At the DD-r²SCAN level, the O–Sn complex (Oᵢ–Sn_In) in cubic diindium trioxide (in its lowest form at each charge) (remark: not checked against measurements) shows a relaxation volume (charge +1, Fermi level at the valence band top) of 6.2 Å³, a relaxation volume (charge +1, Fermi level at the conduction band bottom) of 11.9 Å³, a slope of the formation energy with tensile biaxial strain in the (001) plane (charge +1, Fermi level at the valence band top, minimum over orientations) of -99 meV/%, a slope of the formation energy with tensile biaxial strain in the (001) plane (charge +1, Fermi level at the valence band top, maximum over orientations) of -39 meV/%, a slope of the formation energy with tensile strain under uniaxial stress along [110] (charge +1, Fermi level at the valence band top, minimum over orientations) of -86 meV/% and a slope of the formation energy with tensile strain under uniaxial stress along [110] (charge +1, Fermi level at the valence band top, maximum over orientations) of 17 meV/%.
At the DD-r²SCAN level, the Si–Ga complex (Si_Hf–Ga_Hf) in ordered Hf₀.₅Zr₀.₅O₂ [No. 7] (an ordered alloy, in its lowest form at each charge) (remark: not checked against measurements) shows a relaxation volume (charge -1, Fermi level at the valence band top) of 2.9 Å³, a relaxation volume (charge -1, Fermi level at the conduction band bottom) of 0.8 Å³, a slope of the formation energy with tensile biaxial strain in the (001) plane (charge -1, Fermi level at the valence band top) of -124 meV/% and a slope of the formation energy with tensile strain under uniaxial stress along [100] (charge -1, Fermi level at the valence band top) of -86 meV/%.
According to DD-r²SCAN, the Pt–In complex (Pt_Si–In_Si) in diamond cubic elemental silicon [No. 227] (in its lowest form at each charge) has a relaxation volume (charge +1, Fermi level at the valence band top) of 10.1 Å³, a relaxation volume (charge +1, Fermi level at the conduction band bottom) of 7.4 Å³, a slope of the formation energy with tensile biaxial strain in the (001) plane (charge +1, Fermi level at the valence band top) of -79 meV/%, a slope of the formation energy with tensile strain under uniaxial stress along [110] (charge +1, Fermi level at the valence band top, minimum over orientations) of -45 meV/% and a slope of the formation energy with tensile strain under uniaxial stress along [110] (charge +1, Fermi level at the valence band top, maximum over orientations) of -29 meV/%.
According to r2SCAN, B on Si's site next to C on Si's site in 4H-SiC [P63mc] (in its lowest form at each charge) (remark: the pair may not be bound; not checked against measurements) has a relaxation volume (charge -1, Fermi level at the valence band top) of -15.8 Å³, a relaxation volume (charge -1, Fermi level at the conduction band bottom) of -16.1 Å³, a slope of the formation energy with tensile biaxial strain in the (001) plane (charge -1, Fermi level at the valence band top) of 448 meV/%, a slope of the formation energy with tensile strain under uniaxial stress along [100] (charge -1, Fermi level at the valence band top, minimum over orientations) of 178 meV/% and a slope of the formation energy with tensile strain under uniaxial stress along [100] (charge -1, Fermi level at the valence band top, maximum over orientations) of 182 meV/%.